Simulation summary

| Formula | Space group | Case | Method | Remark | Result |
|---|---|---|---|---|---|
| amorphous In-Ga-Zn oxide (In:Ga:Zn = 2:1:3) | - | In atom (bonded to 6 O; 3.77 Å from the defect) at an O vacancy holding one H (charge +1; as H on metal; the missing O was bonded to 4 In; nearest metals In at 2.1 Å, In at 2.2 Å, In at 2.4 Å, In at 2.7 Å and Zn at 3.0 Å) | LAK on r2SCAN geometries | such values missed their lab check, which had only other elements; a learned potential made the glass; the sign means little, as η is near 1 | ¹¹⁵In quadrupolar coupling constant C_Q 140 MHz |
| wurtzite BeO | - | B_Be, charge -1, atom: Be with 4 O at 1.64 to 1.94 Å, 1 B at 1.84 Å and 1 Be at 2.10 Å, 1.8 Å from the defect | PBEsol ΔSCF on r2SCAN geometries | such values missed their lab check, which had only other elements | ΔE_B(Be 1s) relative to the perfect crystal -1.36 eV |
| amorphous In-Ga-Zn oxide (In:Ga:Zn = 5:1:6) | - | In atom (bonded to 5 O; 3.44 Å from the defect) at an O vacancy holding two H (charge +2; as one H on metal and a hydroxyl; the missing O was bonded to 4 Zn; nearest metals Zn at 1.9 Å, Zn at 1.9 Å, Zn at 2.0 Å, Zn at 2.0 Å and Ga at 3.6 Å) | r²SCAN | such values missed their lab check, which had only other elements; a learned potential made the glass; the sign means little, as η is near 1 | ¹¹⁵In quadrupolar coupling constant C_Q -132 MHz; asymmetry parameter η of the electric field gradient tensor 1 |
| NiSi | Pnma, #62 | freestanding 1.11 nm (001) film, 16 atomic layers, both faces Si-terminated and cut 0.59 Å above the next Ni layer, with 5.9 O atoms/nm² adsorbed in an ordered layer on the top face, 300 K, current along [010], by projection on atomic spheres | r²SCAN | - | fraction of the ballistic conductance carried by layer 12 from the top (Si) 2.3 %; fraction of the ballistic conductance carried by layer 13 from the top (Si) 2.6 %; fraction of the ballistic conductance carried by layer 14 from the top (Ni) 10.7 %; fraction of the ballistic conductance carried by layer 15 from the top (Ni) 14.8 %; fraction of the ballistic conductance carried by layer 16 from the top (Si) 5.0 % |